Calculated properties

Crystal  Symmetry  System  Functional  Remark  Result
β-Ga2O3  C2/m  defect pair of a lithium dopant on a gallium site and an aluminum dopant on a gallium site, charge +1, spin 3/2, on the Ga site with 4 O at a mean 1.84 Å and the Ga site with 6 O at a mean 2.00 Å, about C1 symmetry, nucleus: Li with 4 O at 1.82 to 1.94 Å, part of the defect, 1.94 Å from the atom with the most spin  r2SCAN on HSE06 geometries  the ground state is unsure  isotropic hyperfine constant a(⁷Li) -3.13 MHz; dipolar HFCC A_dip of ⁷Li (A∥ = A_iso + 2A_dip) -0.57 MHz; CQ(⁷Li) 0.17 MHz; spin density integrated over the atom's Voronoi cell -0.011 electrons
α-quartz SiO2  P3221  Al on Si's site next to interstitial Li, charge +1, spin 1/2, about C1 symmetry, nucleus: Li with 4 O at 1.93 to 2.00 Å, 1 Al at 2.58 Å and 1 Si at 2.59 Å, part of the defect, 3.8 Å from the atom with the most spin  DD-PBE0 on HSE06 geometries  HSE06, which gave the structure, may spread the hole too far  isotropic hyperfine constant a(⁷Li) -0.31 MHz; dipolar HFCC A_dip of ⁷Li (A∥ = A_iso + 2A_dip) 0.53 MHz; CQ(⁷Li) 0.09 MHz; spin density integrated over the atom's Voronoi cell 0.000 electrons
Si  -  defect pair of the lithium interstitial and a substitutional gold impurity, charge 0, spin 1, about C3v symmetry, nucleus: Li with 9 Si at 2.47 to 2.76 Å and 1 Au at 2.48 Å, part of the defect, 2.48 Å from the atom with the most spin  r2SCAN on HSE06 geometries  the ground state is unsure  isotropic hyperfine constant a(⁷Li) -2.15 MHz; dipolar HFCC A_dip of ⁷Li (A∥ = A_iso + 2A_dip) 0.11 MHz; CQ(⁷Li) 0.14 MHz; spin density integrated over the atom's Voronoi cell 0.028 electrons
GaN  -  defect pair of a sulfur dopant on a nitrogen site and a lithium dopant on a gallium site, charge +1, spin 1, about Cs symmetry, nucleus: Li with 3 N at 1.88 to 2.13 Å, 1 S at 2.29 Å and 1 Ga at 2.69 Å, part of the defect, 2.12 Å from the atom with the most spin  HSE06 hybrid DFT  rough, as it's sensitive to the k-mesh  isotropic hyperfine constant a(⁷Li) 9.96 MHz; dipolar HFCC A_dip of ⁷Li (A∥ = A_iso + 2A_dip) 2.08 MHz
AlN  -  defect pair of a lithium dopant on an aluminum site and a lithium dopant on an aluminum site, charge -1, spin 1/2, about C1 symmetry, nucleus: Li with 4 N at 1.88 to 2.03 Å, part of the defect, 1.95 Å from the atom with the most spin  PBEsol on HSE06 geometries  the ground state is unsure  isotropic hyperfine constant a(⁷Li) -1.81 MHz; dipolar HFCC A_dip of ⁷Li (A∥ = A_iso + 2A_dip) -2.32 MHz; CQ(⁷Li) 0.37 MHz; spin density integrated over the atom's Voronoi cell 0.049 electrons